formula  symmetry  case  observed  method  remark  result
Mg4ZnSe5  R3m  substitutional Li on the Zn site  -  r2SCAN+rVV10 with HSE06 band edges  further charges may be stable  emission FWHM at 300 K for electron capture in charge state 0 0.45 eV
α-PbO  P4/nmm  substitutional F on the O site  -  DD-RSH-CAM  further charges may be stable  (+1/0) donor level above the valence band 2.35 eV; (+1/0) donor level below the conduction band 0.02 eV
CdZnSe2  R3m  Zn antisite on the Cd site, at the allowed chemical potentials that minimize its formation energy  -  r2SCAN+rVV10 with HSE06 band edges  Its formation energy is below zero at every Fermi level, so either the crystal takes up this defect in bulk, or a competing phase that would limit it isn't listed  formation energy (charge 0, Fermi level at VBM) -0.11 eV
4H-SiC  -  substitutional F on the C site paired with substitutional B on the C site  -  r²SCAN  -  metastable (+2/+1) double donor level above the valence band 1.15 eV; metastable (+1/0) donor level above the valence band 0.98 eV
AgP15(1-10)  P-1  top layer AgP3, then 2 P, from the bulk band edges  -  r2SCAN+rVV10  -  E_vac − E_CBM 3.99 eV
VO2(B)  -  (100) slab, top layer O, then V and 2 O  -  r²SCAN  -  site-projected magnetic moment of the outermost V atoms 0.74 μB
Ga2GeSe  I-42d  (110) surface, ending in Ga over GeSe, from the bulk band edges  -  HSE  -  ionisation energy 5.25 eV
alpha-Mg3N2  -  substitutional Si on the N site, on the 8a site, fractional coordinates 0, 0, 0  -  r2SCAN with HSE06 band edges  further charges may be stable  (+3/+1) transition level above the valence band 1.59 eV; (+3/+1) transition level below the conduction band 1.16 eV; (+1/0) donor level above the valence band 1.61 eV; (+1/0) donor level below the conduction band 1.15 eV; (0/-1) acceptor level above the valence band 2.18 eV; (0/-1) acceptor level below the conduction band 0.58 eV
wurtzite GaN  P63mc  B on Ga's site next to interstitial Ga  -  r²SCAN  -  metastable (+2/+1) double donor level above the valence band 0.54 eV
K2TeO3  P-3  substitutional Nd on the Te site  -  HSE  4f levels left out  (+1/0) donor level above the valence band 2.21 eV; (+1/0) donor level below the conduction band 2.55 eV; (0/-1) acceptor level above the valence band 2.64 eV; (0/-1) acceptor level below the conduction band 2.12 eV
La2MgVO6(0001)  R-3  top layer a half layer of Mg, then LaO3, from the bulk band edges  -  r2SCAN+U  -  ionisation energy 2.99 eV
CaHfS3  Pnma  Ca self-interstitial, at the allowed chemical potentials that minimize its formation energy  -  r2SCAN with HSE06 band edges  further charges may be stable  defect formation energy with EF halfway between the VBM and CBM 1.51 eV
alpha-Al2O3  R-3c  Cl on O's site next to Ge on Al's site  -  r²SCAN  -  lowest obtained energy ΔE_min at 3.22 Å defect spacing and charge +2, measured from the closest-pair configuration -0.21 eV; lowest obtained energy ΔE_min at 3.43 Å defect spacing and charge +2, measured from the closest-pair configuration -0.19 eV; lowest obtained energy ΔE_min at 3.56 Å defect spacing and charge +2, measured from the closest-pair configuration -0.18 eV; lowest obtained energy ΔE_min at 3.86 Å defect spacing and charge +2, measured from the closest-pair configuration -0.17 eV; lowest obtained energy ΔE_min at 4.16 Å defect spacing and charge +2, measured from the closest-pair configuration -0.22 eV; lowest obtained energy ΔE_min at 4.33 Å defect spacing and charge +2, measured from the closest-pair configuration -0.30 eV
AgGaTe2  P-4m2  -  AgGaTe2 (I-42d): cohesive energy = 2.81 eV per atom (heat of atomization), formation enthalpy = -119.6 kJ/mol, or -0.3099 eV/atom (298 K, EMF); AgGaTe2 (chalcopyrite, I-42d): density = 6.05 g/cm³ (X-ray)  r2SCAN+rVV10  -  convex hull distance ΔE_hull 32 meV/atom; cohesive energy (E_coh) 3.07 eV per atom; density 5.95 g cm⁻³; formation energy per atom including spin-orbit coupling -0.262 eV per atom
LiBeP(101)  P4/nmm  top layer Li, then Be, from the bulk band edges  -  HSE  -  E_vac − E_CBM 2.00 eV
KNaThF6(10-10)  P-3  top layer a half layer of Na, then F  -  r²SCAN  -  displacement of surface sodium atoms away from the middle of the slab -0.19 Å